Relaxed structures from a DFT study of Pd at the coincidence interface of Cu(111) with C-terminated 3C-SiC(-1-1-1)

They can include metastable forms and reference structures, such as a clean host or a free molecule. Learned potentials proposed many of the starting structures, and made any amorphous part.

A periodic cell (C36Cu90PdSi36), relaxed in r2SCAN with the first 31 atoms held:
163
Lattice="8.8487 2.1895 0 -6.3205 6.5684 0 0 0 24.6943" pbc="T T T"
C 0.001 0.001 20.831
C 5.888 1.471 20.833
C -2.095 2.19 20.832
C 0.859 2.926 20.833
C 3.794 3.65 20.831
C -1.263 5.11 20.837
C 1.683 5.849 20.832
C 4.634 6.554 20.833
C -3.376 7.291 20.832
Si -0.4 1.711 21.481
Si 2.542 2.426 21.503
Si 5.48 3.178 21.503
Si -2.523 3.886 21.495
Si 0.427 4.63 21.495
Si 3.36 5.346 21.503
Si -4.638 6.063 21.481
Si -1.692 6.813 21.495
Si 1.25 7.556 21.481
Cu 0.001 0.001 23.526
Cu -1.202 2.199 23.702
Cu 1.297 2.203 23.661
Cu 3.759 2.185 23.695
Cu 6.296 2.212 23.661
Cu 2.542 4.413 23.695
Cu 5.08 4.353 23.695
Cu -3.814 6.512 23.702
Cu 3.789 6.536 23.661
Cu 1.228 6.618 23.702
Cu -2.509 4.327 23.794
Cu 0.038 4.422 23.794
Cu -1.317 6.581 23.794
Cu 0.02 1.454 1.048
Cu -5.069 5.828 1.048
Cu 1.264 8.049 1.048
Cu 2.542 1.448 1.087
Cu 5.061 1.484 1.107
Cu -1.248 3.649 1.119
Cu 1.285 3.638 1.106
Cu 3.795 3.651 1.106
Cu 6.329 3.668 1.087
Cu -2.534 5.83 1.119
Cu 2.514 5.837 1.087
Cu 5.039 5.832 1.107
Cu -0.002 5.853 1.119
Cu 1.274 0.723 3.125
Cu 0.016 2.91 3.149
Cu 7.597 2.926 3.125
Cu 0.012 7.313 3.149
Cu 2.528 7.302 3.126
Cu -2.525 2.927 3.159
Cu 2.544 2.909 3.155
Cu 5.07 2.935 3.156
Cu -3.797 5.108 3.151
Cu -1.256 5.11 3.169
Cu 1.269 5.103 3.158
Cu 3.785 5.109 3.157
Cu -2.513 7.301 3.159
Cu -1.256 2.192 5.204
Cu 1.282 2.18 5.205
Cu 3.819 2.192 5.213
Cu 6.338 2.199 5.203
Cu -2.524 4.386 5.217
Cu 0.008 4.369 5.218
Cu 2.534 4.366 5.215
Cu 5.058 4.391 5.213
Cu -6.309 6.57 5.189
Cu -3.777 6.57 5.204
Cu -1.244 6.57 5.216
Cu 1.274 6.565 5.205
Cu 3.792 6.57 5.205
Cu 0.009 1.461 7.248
Cu -5.037 5.845 7.247
Cu 1.283 8.023 7.248
Cu 2.569 1.469 7.258
Cu 5.093 1.462 7.278
Cu 1.273 3.63 7.278
Cu 3.807 3.648 7.281
Cu -1.265 3.652 7.282
Cu 6.315 3.666 7.26
Cu 0.022 5.823 7.281
Cu 2.54 5.812 7.259
Cu -2.502 5.851 7.28
Cu 5.058 5.854 7.278
Cu 1.31 0.762 9.266
Cu -0.019 2.907 9.333
Cu 7.564 2.929 9.266
Cu 1.287 5.062 9.35
Cu -3.765 5.152 9.334
Cu 0.053 7.273 9.334
Cu 2.562 7.259 9.266
Cu -2.55 2.945 9.351
Cu 2.553 2.916 9.352
Cu 5.075 2.926 9.352
Cu -1.242 5.112 9.355
Cu 3.808 5.105 9.353
Cu -2.467 7.324 9.351
Pd -6.303 6.568 11.302
Cu 6.3 2.08 11.385
Cu -1.378 2.173 11.379
Cu 1.205 2.28 11.385
Cu -2.5 4.444 11.437
Cu -0.032 4.354 11.438
Cu -1.193 6.537 11.44
Cu 1.368 6.46 11.378
Cu 3.931 6.592 11.383
Cu -3.723 6.698 11.379
Cu 3.8 2.216 11.478
Cu 2.578 4.378 11.475
Cu 5.065 4.361 11.479
C 3.796 3.652 13.238
C -1.26 5.112 13.235
C 2.963 0.748 13.289
C 0.831 2.931 13.287
C -4.196 4.391 13.29
C 6.727 4.383 13.286
C 1.697 5.826 13.289
C -0.418 8.014 13.287
C 0.003 0.003 13.385
Si -0.43 1.712 13.889
Si 2.522 2.444 13.875
Si 5.479 3.153 13.875
Si -2.522 3.894 13.896
Si 0.425 4.629 13.896
Si 3.386 5.36 13.876
Si -4.621 6.092 13.89
Si -1.686 6.813 13.896
Si 1.268 7.532 13.889
C -0.425 1.712 15.8
C 2.53 2.441 15.784
C 5.476 3.162 15.783
C -2.521 3.899 15.795
C 0.418 4.626 15.796
C 3.379 5.353 15.784
C -4.624 6.087 15.8
C -1.681 6.809 15.796
C 1.264 7.536 15.8
Si 1.265 1.222 16.411
Si 4.213 1.947 16.411
Si 7.164 2.676 16.411
Si -0.84 3.41 16.425
Si 2.11 4.142 16.412
Si 5.062 4.866 16.411
Si -2.946 5.597 16.425
Si 0.001 6.327 16.425
Si 2.955 7.058 16.411
C 1.266 1.22 18.309
C 4.211 1.947 18.309
C 7.164 2.677 18.309
C -0.837 3.41 18.318
C 2.11 4.142 18.309
C 5.062 4.864 18.309
C -2.947 5.593 18.317
C -0.002 6.329 18.318
C 2.953 7.056 18.309
Si 0.002 0.002 18.927
Si 5.897 1.466 18.937
Si -2.099 2.191 18.937
Si 0.851 2.923 18.937
Si 3.794 3.651 18.936
Si -1.262 5.111 18.947
Si 1.685 5.845 18.937
Si 4.635 6.564 18.937
Si -3.372 7.295 18.937

A slab (C36Cu91PdSi36, net moment 7.2 μB), relaxed in r2SCAN with the first 31 atoms held:
164
Lattice="8.8487 2.1895 0 -6.3205 6.5684 0 0 0 35.66" pbc="T T F"
C 0.001 0 13.914
C 5.888 1.47 13.917
C -2.095 2.189 13.915
C 0.859 2.925 13.917
C 3.794 3.649 13.915
C -1.263 5.109 13.92
C 1.683 5.848 13.915
C 4.634 6.553 13.917
C -3.376 7.29 13.915
Si -0.4 1.71 14.564
Si 2.542 2.425 14.586
Si 5.479 3.177 14.586
Si -2.523 3.885 14.578
Si 0.427 4.629 14.578
Si 3.36 5.345 14.586
Si -4.638 6.062 14.564
Si -1.692 6.812 14.578
Si 1.25 7.555 14.564
Cu 0.001 0 16.609
Cu 1.297 2.202 16.744
Cu 6.296 2.211 16.744
Cu 3.789 6.535 16.744
Cu -1.202 2.198 16.786
Cu 3.759 2.184 16.779
Cu 2.542 4.412 16.779
Cu 5.08 4.352 16.779
Cu -3.814 6.511 16.786
Cu 1.227 6.617 16.786
Cu -2.509 4.326 16.877
Cu 0.038 4.421 16.877
Cu -1.317 6.58 16.877
Pd 5.047 4.861 4.889
C 3.851 3.705 6.396
C 6.67 4.399 6.394
C 4.655 6.492 6.394
C 5.897 1.472 6.548
C 0.843 2.925 6.458
C -1.273 5.098 6.548
C 1.701 5.834 6.549
C -3.364 7.297 6.458
C 2.526 8.754 6.458
Si -0.463 1.715 6.831
Si 2.562 2.465 6.829
Si -4.622 6.037 6.83
Si 0.423 4.62 6.948
Si -1.686 6.812 6.948
Si 1.267 7.543 6.947
Si 5.477 3.177 7.027
Si -2.537 3.879 7.025
Si 3.387 5.349 7.03
C -0.435 1.708 8.82
C 2.542 2.446 8.819
C -4.629 6.065 8.819
C 5.479 3.162 8.924
C -2.526 3.89 8.923
C 0.424 4.62 8.89
C 3.375 5.352 8.925
C -1.688 6.812 8.89
C 1.268 7.544 8.89
Si 1.266 1.216 9.419
Si 4.208 1.948 9.496
Si 7.17 2.682 9.495
Si -0.839 3.399 9.497
Si 2.112 4.131 9.496
Si 5.06 4.864 9.535
Si -2.955 5.594 9.496
Si 0.001 6.326 9.498
Si 2.957 7.059 9.495
C 1.267 1.216 11.352
C 4.206 1.945 11.395
C 7.171 2.679 11.394
C -0.833 3.402 11.396
C 2.109 4.133 11.396
C 5.061 4.863 11.419
C -2.954 5.594 11.395
C -0.001 6.329 11.395
C 2.954 7.061 11.394
Si 0.007 0.005 12.006
Si 5.897 1.466 12.017
Si -2.097 2.19 12.025
Si 0.852 2.914 12.013
Si 3.792 3.647 12.026
Si -1.264 5.107 12.022
Si 1.686 5.843 12.017
Si 4.634 6.566 12.026
Si -3.377 7.295 12.013
Cu 0.017 1.449 18.831
Cu -5.07 5.824 18.832
Cu 1.263 8.043 18.832
Cu 2.539 1.444 18.87
Cu 5.059 1.476 18.89
Cu -1.25 3.642 18.9
Cu 1.283 3.634 18.89
Cu 3.793 3.645 18.887
Cu 6.326 3.659 18.87
Cu -2.536 5.824 18.9
Cu -0.003 5.848 18.901
Cu 2.514 5.833 18.87
Cu 5.039 5.826 18.889
Cu 1.262 0.716 20.916
Cu -2.532 2.913 20.944
Cu 0.008 2.902 20.937
Cu 2.535 2.902 20.944
Cu 5.059 2.921 20.945
Cu 7.589 2.915 20.917
Cu -3.806 5.098 20.936
Cu 1.263 5.097 20.945
Cu 3.78 5.098 20.944
Cu -2.526 7.29 20.945
Cu 0.002 7.301 20.939
Cu 2.521 7.294 20.917
Cu -1.265 5.1 20.953
Cu -1.267 2.175 22.996
Cu 1.262 2.169 22.997
Cu 3.793 2.175 23.005
Cu 6.321 2.181 22.998
Cu -2.538 4.367 23.001
Cu -0.005 4.362 23.001
Cu 2.52 4.36 23.005
Cu 5.049 4.369 23.004
Cu -3.8 6.554 22.996
Cu -1.266 6.557 23.002
Cu 1.26 6.556 22.997
Cu 3.779 6.554 22.997
Cu 2.523 8.744 22.991
Cu -0.007 1.443 25.063
Cu 2.522 1.443 25.065
Cu 5.052 1.444 25.065
Cu -1.274 3.633 25.064
Cu 1.254 3.63 25.065
Cu 3.784 3.634 25.066
Cu 6.312 3.635 25.064
Cu -5.065 5.823 25.062
Cu -2.536 5.825 25.065
Cu -0.007 5.822 25.064
Cu 2.518 5.822 25.064
Cu 5.046 5.826 25.064
Cu 1.257 8.013 25.063
Cu 1.254 0.706 27.12
Cu -2.542 2.897 27.121
Cu -0.014 2.895 27.122
Cu 2.516 2.897 27.121
Cu 5.045 2.897 27.121
Cu 7.573 2.897 27.12
Cu -3.803 5.088 27.122
Cu -1.275 5.085 27.122
Cu 1.253 5.084 27.122
Cu 3.781 5.087 27.121
Cu -2.537 7.276 27.122
Cu -0.009 7.274 27.122
Cu 2.517 7.275 27.12
Cu -1.278 2.164 29.163
Cu 1.251 2.165 29.163
Cu 3.78 2.165 29.163
Cu 6.308 2.163 29.162
Cu -2.54 4.355 29.164
Cu -0.012 4.353 29.165
Cu 2.517 4.354 29.164
Cu 5.044 4.354 29.163
Cu -3.803 6.545 29.163
Cu -1.275 6.543 29.165
Cu 1.253 6.542 29.164
Cu 3.781 6.545 29.163
Cu 2.516 8.733 29.162

A slab (C36Cu90PdSi36, net moment 8.8 μB), relaxed in r2SCAN with the first 31 atoms held:
163
Lattice="8.8487 2.1895 0 -6.3205 6.5684 0 0 0 35.66" pbc="T T F"
C 0.001 0 13.914
C 5.888 1.47 13.917
C -2.095 2.189 13.915
C 0.859 2.925 13.917
C 3.794 3.649 13.915
C -1.263 5.109 13.92
C 1.683 5.848 13.915
C 4.634 6.553 13.917
C -3.376 7.29 13.915
Si -0.4 1.71 14.564
Si 2.542 2.425 14.586
Si 5.479 3.177 14.586
Si -2.523 3.885 14.578
Si 0.427 4.629 14.578
Si 3.36 5.345 14.586
Si -4.638 6.062 14.564
Si -1.692 6.812 14.578
Si 1.25 7.555 14.564
Cu 0.001 0 16.609
Cu 1.297 2.202 16.744
Cu 6.296 2.211 16.744
Cu 3.789 6.535 16.744
Cu -1.202 2.198 16.786
Cu 3.759 2.184 16.779
Cu 2.542 4.412 16.779
Cu 5.08 4.352 16.779
Cu -3.814 6.511 16.786
Cu 1.227 6.617 16.786
Cu -2.509 4.326 16.877
Cu 0.038 4.421 16.877
Cu -1.317 6.58 16.877
C 0.002 0 6.499
C 2.951 0.73 6.5
C 5.9 1.459 6.5
C -2.105 2.189 6.5
C 0.844 2.92 6.5
C 3.794 3.649 6.499
C -4.211 4.379 6.5
C -1.262 5.109 6.501
C 1.687 5.839 6.5
Si -0.42 1.703 6.936
Si 2.53 2.433 6.936
Si 5.479 3.162 6.936
Si -2.526 3.892 6.937
Si 0.423 4.623 6.937
Si 3.373 5.352 6.936
Si -4.633 6.082 6.936
Si -1.684 6.812 6.937
Si 1.266 7.542 6.936
C -0.42 1.704 8.88
C 2.529 2.434 8.88
C 5.479 3.162 8.88
C -2.526 3.892 8.881
C 0.423 4.624 8.881
C 3.374 5.352 8.88
C -4.633 6.082 8.88
C -1.685 6.812 8.881
C 1.266 7.542 8.88
Si 1.266 1.217 9.495
Si 4.214 1.946 9.496
Si 7.165 2.676 9.495
Si -0.84 3.407 9.497
Si 2.109 4.138 9.496
Si 5.059 4.865 9.496
Si -2.948 5.594 9.497
Si 0 6.327 9.497
Si 2.951 7.055 9.495
C 1.266 1.216 11.39
C 4.212 1.946 11.392
C 7.165 2.676 11.39
C -0.837 3.407 11.393
C 2.11 4.14 11.392
C 5.061 4.863 11.393
C -2.949 5.591 11.393
C -0.001 6.329 11.393
C 2.951 7.055 11.39
Si 0.002 0 12.016
Si 5.897 1.464 12.023
Si -2.099 2.191 12.022
Si 0.85 2.92 12.023
Si 3.794 3.649 12.023
Si -1.262 5.109 12.028
Si 1.684 5.843 12.022
Si 4.634 6.563 12.023
Si -3.372 7.293 12.022
Cu 0.017 1.449 18.833
Cu -5.07 5.825 18.832
Cu 1.263 8.044 18.833
Cu 2.539 1.444 18.87
Cu 5.06 1.477 18.89
Cu -1.25 3.643 18.9
Cu 1.283 3.634 18.889
Cu 3.793 3.645 18.887
Cu 6.327 3.661 18.87
Cu -2.537 5.824 18.9
Cu -0.003 5.848 18.901
Cu 2.514 5.833 18.87
Cu 5.038 5.827 18.888
Cu 1.261 0.717 20.916
Cu -2.533 2.915 20.945
Cu 0.007 2.903 20.937
Cu 2.534 2.902 20.944
Cu 5.058 2.922 20.945
Cu 7.587 2.915 20.918
Cu -3.807 5.098 20.937
Cu 1.262 5.098 20.946
Cu 3.78 5.099 20.945
Cu -2.527 7.291 20.945
Cu 0.001 7.302 20.94
Cu 2.52 7.294 20.917
Cu -1.267 5.101 20.952
Cu -1.269 2.177 22.995
Cu 1.26 2.172 22.998
Cu 3.792 2.177 23.004
Cu 6.318 2.182 22.999
Cu -2.538 4.37 23.003
Cu -0.007 4.364 23
Cu 2.519 4.362 23.004
Cu 5.048 4.37 23.006
Cu -3.801 6.556 22.996
Cu -1.266 6.558 23.003
Cu 1.259 6.559 22.997
Cu 3.778 6.557 22.999
Cu 2.522 8.746 22.991
Cu -0.009 1.445 25.062
Cu 2.52 1.445 25.065
Cu 5.048 1.444 25.067
Cu -1.274 3.633 25.065
Cu 1.252 3.632 25.065
Cu 3.78 3.634 25.067
Cu 6.312 3.635 25.064
Cu -5.067 5.827 25.064
Cu -2.537 5.828 25.065
Cu -0.007 5.822 25.066
Cu 2.515 5.823 25.064
Cu 5.044 5.828 25.061
Cu 1.255 8.017 25.064
Cu 1.252 0.701 27.122
Cu -2.544 2.898 27.116
Cu -0.021 2.9 27.123
Cu 2.521 2.902 27.123
Cu 5.048 2.897 27.119
Cu 7.576 2.9 27.125
Cu -3.803 5.089 27.117
Cu -1.278 5.09 27.121
Cu 1.25 5.081 27.127
Cu 3.779 5.09 27.116
Cu -2.542 7.281 27.128
Cu -0.011 7.276 27.122
Cu 2.513 7.274 27.119
Cu -1.319 2.165 29.175
Cu 3.819 2.171 29.177
Cu 6.312 2.163 29.165
Cu -2.543 4.353 29.163
Cu -0.037 4.389 29.178
Cu 2.534 4.392 29.177
Cu 5.039 4.36 29.162
Cu -3.783 6.513 29.176
Cu 1.247 6.541 29.166
Cu 3.785 6.548 29.161
Cu -1.277 6.551 29.167
Cu 2.498 8.698 29.175
Pd 1.25 2.167 29.265

A slab (C36Cu90PdSi36, net moment 8.8 μB), relaxed in r2SCAN with the first 31 atoms held:
163
Lattice="8.8487 2.1895 0 -6.3205 6.5684 0 0 0 35.66" pbc="T T F"
C 0.001 0 13.914
C 5.888 1.47 13.917
C -2.095 2.189 13.915
C 0.859 2.925 13.917
C 3.794 3.649 13.915
C -1.263 5.109 13.92
C 1.683 5.848 13.915
C 4.634 6.553 13.917
C -3.376 7.29 13.915
Si -0.4 1.71 14.564
Si 2.542 2.425 14.586
Si 5.479 3.177 14.586
Si -2.523 3.885 14.578
Si 0.427 4.629 14.578
Si 3.36 5.345 14.586
Si -4.638 6.062 14.564
Si -1.692 6.812 14.578
Si 1.25 7.555 14.564
Cu 0.001 0 16.609
Cu 1.297 2.202 16.744
Cu 6.296 2.211 16.744
Cu 3.789 6.535 16.744
Cu -1.202 2.198 16.786
Cu 3.759 2.184 16.779
Cu 2.542 4.412 16.779
Cu 5.08 4.352 16.779
Cu -3.814 6.511 16.786
Cu 1.227 6.617 16.786
Cu -2.509 4.326 16.877
Cu 0.038 4.421 16.877
Cu -1.317 6.58 16.877
C 0.002 0 6.5
C 2.951 0.73 6.5
C 5.9 1.459 6.5
C -2.105 2.189 6.5
C 0.844 2.92 6.5
C 3.794 3.649 6.5
C -4.211 4.379 6.5
C -1.262 5.109 6.501
C 1.688 5.839 6.5
Si -0.42 1.703 6.936
Si 2.53 2.433 6.936
Si 5.479 3.162 6.936
Si -2.526 3.892 6.937
Si 0.423 4.623 6.937
Si 3.373 5.352 6.936
Si -4.633 6.082 6.936
Si -1.684 6.812 6.937
Si 1.266 7.542 6.936
C -0.42 1.704 8.88
C 2.529 2.434 8.881
C 5.479 3.162 8.881
C -2.526 3.892 8.881
C 0.423 4.624 8.881
C 3.374 5.352 8.881
C -4.633 6.082 8.88
C -1.685 6.812 8.881
C 1.266 7.542 8.88
Si 1.266 1.217 9.495
Si 4.214 1.946 9.497
Si 7.165 2.676 9.495
Si -0.839 3.407 9.498
Si 2.109 4.138 9.497
Si 5.059 4.865 9.497
Si -2.948 5.594 9.498
Si 0 6.327 9.498
Si 2.951 7.055 9.495
C 1.266 1.216 11.391
C 4.212 1.946 11.393
C 7.165 2.676 11.391
C -0.837 3.407 11.393
C 2.11 4.14 11.393
C 5.061 4.863 11.393
C -2.949 5.591 11.393
C -0.001 6.329 11.393
C 2.951 7.055 11.391
Si 0.002 0 12.016
Si 5.897 1.464 12.023
Si -2.099 2.191 12.023
Si 0.85 2.92 12.023
Si 3.794 3.649 12.023
Si -1.262 5.109 12.028
Si 1.684 5.843 12.023
Si 4.634 6.563 12.023
Si -3.372 7.293 12.023
Cu 0.017 1.45 18.833
Cu -5.07 5.825 18.831
Cu 1.262 8.044 18.831
Cu 2.539 1.443 18.87
Cu 5.059 1.478 18.889
Cu -1.25 3.643 18.901
Cu 1.282 3.634 18.89
Cu 3.792 3.646 18.887
Cu 6.326 3.661 18.871
Cu -2.536 5.824 18.9
Cu -0.005 5.848 18.901
Cu 2.513 5.833 18.869
Cu 5.038 5.827 18.89
Cu 1.262 0.717 20.915
Cu -2.533 2.915 20.948
Cu 0.006 2.904 20.941
Cu 2.532 2.901 20.944
Cu 5.056 2.924 20.945
Cu 7.587 2.918 20.917
Cu -3.806 5.099 20.936
Cu 1.26 5.097 20.945
Cu 3.778 5.099 20.943
Cu -2.525 7.292 20.944
Cu 0 7.304 20.938
Cu 2.519 7.295 20.914
Cu -1.267 5.101 20.957
Cu -1.269 2.178 23.003
Cu 1.258 2.169 23.001
Cu 3.791 2.178 23.004
Cu 6.315 2.189 22.994
Cu -2.54 4.37 23.009
Cu -0.008 4.365 23.009
Cu 2.516 4.357 23
Cu 5.045 4.375 23.008
Cu -3.796 6.558 22.993
Cu -1.264 6.561 23.005
Cu 1.256 6.559 22.991
Cu 3.779 6.557 22.992
Cu 2.522 8.748 22.987
Cu -5.049 5.836 25.039
Cu 2.515 5.803 25.039
Cu 1.237 8.027 25.039
Cu -0.012 1.442 25.071
Cu 2.522 1.448 25.066
Cu 5.047 1.449 25.067
Cu -1.277 3.636 25.075
Cu 1.247 3.625 25.071
Cu 3.782 3.634 25.067
Cu 6.305 3.645 25.069
Cu -2.53 5.828 25.071
Cu -0.005 5.826 25.074
Cu 5.041 5.833 25.073
Cu 1.268 0.743 27.136
Cu -2.542 2.904 27.137
Cu -0.02 2.897 27.138
Cu 2.516 2.899 27.131
Cu 5.042 2.897 27.13
Cu 7.551 2.933 27.137
Cu -3.767 5.09 27.139
Cu -1.275 5.085 27.139
Cu 1.231 5.053 27.14
Cu 3.799 5.057 27.136
Cu -2.541 7.281 27.132
Cu -0.051 7.275 27.139
Pd 2.513 7.276 27.152
Cu -0.012 0.015 29.231
Cu -1.279 2.173 29.193
Cu 1.253 2.179 29.188
Cu 3.779 2.168 29.175
Cu 6.306 2.165 29.182
Cu 5.05 4.35 29.188
Cu -2.538 4.356 29.195
Cu -0.018 4.355 29.195
Cu 2.518 4.359 29.183
Cu -3.807 6.55 29.183
Cu -1.288 6.544 29.191
Cu 1.22 6.529 29.235
Cu 3.81 6.53 29.233

A slab (C36Cu91PdSi36, net moment 6.9 μB), relaxed in r2SCAN with the first 31 atoms held:
164
Lattice="8.8487 2.1895 0 -6.3205 6.5684 0 0 0 35.66" pbc="T T F"
C 0.001 0 13.914
C 5.888 1.47 13.917
C -2.095 2.189 13.915
C 0.859 2.925 13.917
C 3.794 3.649 13.915
C -1.263 5.109 13.92
C 1.683 5.848 13.915
C 4.634 6.553 13.917
C -3.376 7.29 13.915
Si -0.4 1.71 14.564
Si 2.542 2.425 14.586
Si 5.479 3.177 14.586
Si -2.523 3.885 14.578
Si 0.427 4.629 14.578
Si 3.36 5.345 14.586
Si -4.638 6.062 14.564
Si -1.692 6.812 14.578
Si 1.25 7.555 14.564
Cu 0.001 0 16.609
Cu 1.297 2.202 16.744
Cu 6.296 2.211 16.744
Cu 3.789 6.535 16.744
Cu -1.202 2.198 16.786
Cu 3.759 2.184 16.779
Cu 2.542 4.412 16.779
Cu 5.08 4.352 16.779
Cu -3.814 6.511 16.786
Cu 1.227 6.617 16.786
Cu -2.509 4.326 16.877
Cu 0.038 4.421 16.877
Cu -1.317 6.58 16.877
Pd 2.142 7.287 4.795
C 1.718 5.942 6.376
C 2.501 8.654 6.376
C 2.925 0.725 6.513
C 0.834 2.922 6.455
C 3.775 3.667 6.513
C -4.202 4.376 6.5
C 6.735 4.37 6.471
C -1.264 5.12 6.471
C 5.894 1.461 6.566
Si -0.424 1.651 6.835
Si 0.447 4.669 6.836
Si 2.517 2.437 6.934
Si 5.463 3.171 6.947
Si -2.515 3.889 6.92
Si -1.703 6.813 6.948
Si 3.359 5.38 6.955
Si -4.66 6.066 6.955
Si 1.238 7.549 7.118
C -0.415 1.681 8.818
C 0.439 4.64 8.819
C 2.525 2.435 8.877
C 5.476 3.167 8.889
C -2.521 3.89 8.866
C 3.372 5.36 8.885
C -4.639 6.076 8.884
C -1.691 6.808 8.89
C 1.257 7.544 8.969
Si -0.823 3.402 9.444
Si 1.261 1.212 9.482
Si 4.21 1.947 9.497
Si 7.163 2.688 9.513
Si 2.107 4.143 9.484
Si 5.057 4.871 9.496
Si -2.953 5.589 9.497
Si -0.008 6.317 9.515
Si 2.952 7.055 9.529
C 1.263 1.216 11.383
C 4.21 1.946 11.393
C 7.165 2.686 11.401
C -0.83 3.405 11.362
C 2.107 4.141 11.386
C 5.062 4.866 11.393
C -2.95 5.587 11.393
C -0.007 6.32 11.403
C 2.954 7.054 11.411
Si 0.001 0.003 12.019
Si 5.896 1.464 12.023
Si -2.097 2.197 12.019
Si 0.85 2.92 12.015
Si 3.793 3.651 12.02
Si -1.264 5.102 12.025
Si 1.682 5.841 12.026
Si 4.635 6.563 12.029
Si -3.374 7.292 12.019
Cu 0.018 1.449 18.832
Cu -5.07 5.825 18.832
Cu 1.263 8.044 18.832
Cu 2.539 1.444 18.87
Cu 5.059 1.477 18.89
Cu -1.25 3.643 18.9
Cu 1.283 3.634 18.889
Cu 3.793 3.646 18.887
Cu 6.326 3.66 18.871
Cu -2.536 5.825 18.9
Cu -0.003 5.848 18.901
Cu 2.514 5.833 18.87
Cu 5.038 5.826 18.889
Cu 1.262 0.717 20.916
Cu -2.532 2.915 20.944
Cu 0.008 2.903 20.937
Cu 2.535 2.903 20.945
Cu 5.059 2.922 20.946
Cu 7.588 2.916 20.918
Cu -3.806 5.099 20.937
Cu 1.263 5.098 20.945
Cu 3.78 5.099 20.944
Cu -2.526 7.291 20.945
Cu 0.002 7.302 20.939
Cu 2.521 7.295 20.917
Cu -1.265 5.101 20.953
Cu -1.268 2.176 22.996
Cu 1.261 2.171 22.998
Cu 3.792 2.176 23.006
Cu 6.32 2.182 22.998
Cu -2.538 4.369 23.002
Cu -0.006 4.363 23.001
Cu 2.52 4.361 23.005
Cu 5.049 4.37 23.005
Cu -3.8 6.555 22.997
Cu -1.266 6.558 23.002
Cu 1.259 6.557 22.996
Cu 3.779 6.556 22.997
Cu 2.523 8.745 22.992
Cu -0.008 1.445 25.063
Cu 2.521 1.445 25.065
Cu 5.051 1.446 25.066
Cu -1.274 3.634 25.064
Cu 1.253 3.632 25.066
Cu 3.783 3.635 25.066
Cu 6.312 3.637 25.064
Cu -5.066 5.824 25.063
Cu -2.537 5.826 25.065
Cu -0.008 5.824 25.065
Cu 2.518 5.823 25.064
Cu 5.045 5.827 25.064
Cu 1.257 8.014 25.063
Cu 1.253 0.708 27.12
Cu -2.542 2.899 27.121
Cu -0.014 2.896 27.122
Cu 2.515 2.898 27.122
Cu 5.044 2.898 27.121
Cu 7.572 2.898 27.12
Cu -3.803 5.089 27.122
Cu -1.276 5.087 27.123
Cu 1.252 5.086 27.122
Cu 3.78 5.089 27.121
Cu -2.538 7.278 27.123
Cu -0.01 7.276 27.123
Cu 2.516 7.277 27.121
Cu -1.278 2.166 29.163
Cu 1.251 2.166 29.163
Cu 3.779 2.166 29.164
Cu 6.308 2.165 29.163
Cu -2.54 4.356 29.165
Cu -0.013 4.355 29.165
Cu 2.516 4.356 29.164
Cu 5.043 4.355 29.163
Cu -3.804 6.546 29.163
Cu -1.275 6.544 29.165
Cu 1.253 6.544 29.164
Cu 3.781 6.546 29.163
Cu 2.516 8.735 29.162
